Simulation summary

Calculations on a sheet of BiSbSeTe2 (space group C2/m) (2 layers) with PBE+D3(BJ) yield a nearest-neighbor distance averaged over all atoms of 2.990 Å, a distance between the outermost atomic planes of 17.07 Å and an avg. interlayer spacing of 9.908 Å.
Calculations on a (1 1 0) slab of L10 FeNi (space group P4/mmm) (film thickness 5.2 Å) with DFT (PBEsol) yield a nearest-neighbor distance averaged over all atoms of 2.446 Å, a film thickness (nucleus to nucleus) of 3.470 Å and a minimum interatomic distance of 2.435 Å.
With DFT (PBE), we obtain for a (0 0 1) slab of AlCsBr₄ (space group Pnma) (film thickness 15.4 Å) a nearest-neighbor distance averaged over all atoms of 2.585 Å, a film thickness (nucleus to nucleus) of 14.56 Å and a minimum interatomic distance of 2.306 Å.
Calculations on a (101̄0) slab of NbMnAs₂ (space group P3̄m1) (film thickness 6.2 Å) with DFT (PBE) yield a nearest-neighbor distance averaged over all atoms of 2.505 Å, a film thickness (nucleus to nucleus) of 5.365 Å and a minimum interatomic distance of 2.472 Å.
With DFT (PBE), we obtain for the (11-20) surface of Cd2SSe (space group P3m1) (6.4 Å film) a nearest-neighbor distance averaged over all atoms of 2.546 Å, a film thickness (nucleus to nucleus) of 4.734 Å and a minimum interatomic distance of 2.481 Å.
Calculations on the (11-20) surface of CdZrCSe (space group P3m1) (6.0 Å film) with DFT (PBE) yield a nearest-neighbor distance averaged over all atoms of 2.201 Å, a film thickness (nucleus to nucleus) of 4.741 Å and a minimum interatomic distance of 1.925 Å.
Calculations on a (101̄0) slab of MoW₂ (space group P3̄m1) (film thickness 11.6 Å) with DFT (PBEsol) yield a nearest-neighbor distance averaged over all atoms of 2.622 Å, a film thickness (nucleus to nucleus) of 9.938 Å and a minimum interatomic distance of 2.537 Å.
With DFT (PBEsol), we obtain for the (110) surface of Cu4OS (space group P-43m) (9.6 Å film) a nearest-neighbor distance averaged over all atoms of 1.961 Å and a film thickness (nucleus to nucleus) of 6.396 Å.
With DFT (PBE), we obtain for a (112̄0) slab of 2H-GaP (film thickness 5.8 Å) a nearest-neighbor distance averaged over all atoms of 2.352 Å, a film thickness (nucleus to nucleus) of 4.254 Å and a minimum interatomic distance of 2.323 Å.
With DFT (PBE), we obtain for a (112̄0) surface slab of CdSiAs₂ (~8 Å thick, indexed on the ordered crystal's axes, outermost As replaced by P) a nearest-neighbor distance averaged over all atoms of 2.375 Å, a distance between the outermost atomic planes of 7.257 Å and a distance from a substituted site to the nearest host atom in the film of 2.155 Å.
Calculations on a (1 1 0) slab of bct Sn (space group I4/mmm) (film thickness 10.3 Å) with DFT (PBE) yield a nearest-neighbor distance averaged over all atoms of 3.203 Å, a film thickness (nucleus to nucleus) of 7.289 Å and a minimum interatomic distance of 3.203 Å.
With DFT (PBEsol), we obtain for a (1 1 0) slab of rocksalt NbC (film thickness 11.0 Å) a nearest-neighbor distance averaged over all atoms of 2.170 Å, a film thickness (nucleus to nucleus) of 9.438 Å and a minimum interatomic distance of 2.080 Å.
With DFT (PBEsol), we obtain for a (112̄0) slab of Ti₂ZrC (space group P6₃/mmc) (film thickness 4.5 Å) a nearest-neighbor distance averaged over all atoms of 2.254 Å, a film thickness (nucleus to nucleus) of 2.965 Å and a minimum interatomic distance of 2.003 Å.
With DFT (PBEsol), we obtain for a (001) surface slab of Cu₂S (ca. 8 Å thick, outermost copper exchanged for lithium) a nearest-neighbor distance averaged over all atoms of 2.313 Å, a distance between the outermost atomic planes of 6.358 Å and a distance from a substituted site to the nearest host atom in the film of 2.380 Å.
Calculations on a (1 1 0) slab of NbTiGe₂Si₂ (space group F222) (film thickness 4.2 Å) with DFT (PBEsol) yield a nearest-neighbor distance averaged over all atoms of 2.550 Å, a film thickness (nucleus to nucleus) of 2.993 Å and a minimum interatomic distance of 2.513 Å.
With DFT-LDA, we obtain for a (112̄0) slab of PtSrAs (space group P6₃/mmc) (film thickness 8.4 Å) a nearest-neighbor distance averaged over all atoms of 2.616 Å, a film thickness (nucleus to nucleus) of 6.728 Å and a minimum interatomic distance of 2.367 Å.